| formula | system | functional | remark | lower limit of the log10 uptake rate ratio (Cl-terminated SiGe to SiO2) at 400 °C | lower limit of the log10 uptake rate ratio (Cl-terminated SiGe to SiO2) at 500 °C | lower limit of the log10 uptake rate ratio (Cl-terminated SiGe to SiO2) at 600 °C | upper limit of log10 S at 400 °C (S = uptake rate on Cl-terminated SiGe divided by that on SiO2) | upper limit of log10 S at 500 °C (S = uptake rate on Cl-terminated SiGe divided by that on SiO2) | upper limit of log10 S at 600 °C (S = uptake rate on Cl-terminated SiGe divided by that on SiO2) |
|---|---|---|---|---|---|---|---|---|---|
| Si0.5Ge0.5(100)-(2×1) surface with one Cl per dimer atom versus an amorphous SiO2 surface with 4.1 OH per nm² | initial uptake of SiH3Cl with no inhibitor, 10 Pa precursor partial pressure | transition-state theory on ωB97M-V//r2SCAN+rVV10 (no better than guessing on published processes) | r2SCAN+rVV10 missed its lab check on sticking probabilities; first steps on ideal surfaces, not a film's selectivity; one patch of a glass that a learned potential made; the limits are for a further step that takes 1 s or no time; the slab has a lower form; this approach missed its lab check on selectivity; uptake on Cl-terminated SiGe may be too low | -16.6 | -16.2 | -15.9 | -6.2 | -5.3 | -4.7 |